According to SevenNet-0 (machine-learned potential), palmierite-type Ba₃Nb₂O₈ (-3% biaxial strain parallel to (101̄0)) has an energy difference ΔE with respect to the unstrained lattice of 13.70 meV atom⁻¹ and a direction-averaged in-plane stress σip (positive for tension) of -4.095 GPa.

According to r²SCAN+D3(BJ)-ATM, V5Mo [P-3m1] (+2.4% biaxial strain in the (0001) plane) (remark: doubtful) has an energy difference ΔE with respect to the unstrained lattice of 4.770 meV atom⁻¹.

At the PBEsol level, wurtzite ZnS [P63mc] (+2% biaxial strain in the (10-10) plane, other dimensions held) shows an energy difference ΔE with respect to the unstrained lattice of 7.844 meV atom⁻¹ and a direction-averaged in-plane stress σip (positive for tension) of 3.390 GPa.

At the PET-OMAD-S+D3(BJ) (machine-learned potential) level, Cd₄SSeTe₂ [P4̄2m] ([001]–[100] shear strain: +6.75%) shows an energy difference ΔE with respect to the unstrained lattice of 7.498 meV atom⁻¹ and a shear stress σs of 1.238 GPa.

According to PET-OMAD-S (machine-learned potential), Cs₃Rb₂CuSb₂ [R3̄m] ([0001]–[112̄0] shear strain: +4.5%) has an energy difference ΔE with respect to the unstrained lattice of 1.828 meV atom⁻¹ and a shear stress σs of 0.335 GPa.

According to rSCAN, TiSiC₂ [R3m] (+1% [0001] uniaxial strain, lateral dimensions fixed) has an energy difference ΔE with respect to the unstrained lattice of 1.338 meV atom⁻¹ and a stress along the uniaxial loading direction (positive for tension) of 3.815 GPa.

According to r²SCAN, Ba₃Sr₃P₃ICl₂ [Cm] (-1.2% biaxial strain parallel to (001)) has an energy difference ΔE with respect to the unstrained lattice of 1.945 meV atom⁻¹ and a direction-averaged in-plane stress σip (positive for tension) of -0.757 GPa.

According to MACE-MPA-0 (machine-learned potential), SiGe [P6̄m2] (+0.5% biaxial strain parallel to (0001)) has an energy difference ΔE with respect to the unstrained lattice of 0.611 meV atom⁻¹ and a direction-averaged in-plane stress σip (positive for tension) of 0.888 GPa.

At the PBEsol level, cubic Zr₃N₄ (+1% biaxial strain parallel to (001)) shows an energy difference ΔE with respect to the unstrained lattice of 3.081 meV atom⁻¹ and a direction-averaged in-plane stress σip (positive for tension) of 4.458 GPa.

According to rigid-ion Morse (force field), Sr₂GeO₄ [Ama2] (-3% biaxial strain parallel to (010)) has an energy difference ΔE with respect to the unstrained lattice of 6.059 meV atom⁻¹ and a direction-averaged in-plane stress σip (positive for tension) of -1.839 GPa.

At the BEEF-vdW level, coloradoite (HgTe) ((001) biaxial strain, ε∥ = -4.5%, ε⊥ = 0) shows an energy difference ΔE with respect to the unstrained lattice of 34.64 meV atom⁻¹ and a direction-averaged in-plane stress σip (positive for tension) of -3.593 GPa.

According to SevenNet-l3i5 (machine-learned potential), KZn₂BO₃Cl₂ [R32] (-0.75% biaxial strain parallel to (0001)) has an energy difference ΔE with respect to the unstrained lattice of 0.724 meV atom⁻¹ and a direction-averaged in-plane stress σip (positive for tension) of -0.713 GPa.

According to PBEsol, Pb2SnS3 [Immm] (+1.5% biaxial strain in the (010) plane, other dimensions held) has an energy difference ΔE with respect to the unstrained lattice of 5.487 meV atom⁻¹ and a direction-averaged in-plane stress σip (positive for tension) of 2.247 GPa.

At the PBEsol level, GeSi₂ [I4₁/amd] ([100] axis strained uniaxially by -1%) shows an energy difference ΔE with respect to the unstrained lattice of 1.023 meV atom⁻¹ and a stress along the uniaxial loading direction (positive for tension) of -1.540 GPa.

According to LDA, BiTeS [C2/m] (+3.6% [010] uniaxial strain, lateral dimensions fixed) (remark: doubtful) has an energy difference ΔE with respect to the unstrained lattice of 6.881 meV atom⁻¹.

At the PBEsol level, In2Al5P3As4 [R3m] (-4.5% uniaxial strain along [0001], other dimensions held) shows an energy difference ΔE with respect to the unstrained lattice of 21.25 meV atom⁻¹ and a stress along the uniaxial loading direction (positive for tension) of -6.629 GPa.